{"compound": "Ga8Te4Se3S", "space_group": "P1", "system": "bismuth on the selenium site (Bi_Se) (site 2 of 3), substitution level 1/6", "method": "DFT-LDA", "remark": "doubtful: it includes the strain energy of another functional's geometry", "energy of substitution [eV]": 1.68}
{"compound": "V4W3", "space_group": "I4/mmm", "method": "HSE06 hybrid DFT", "calculated energy gap [eV]": 0.00}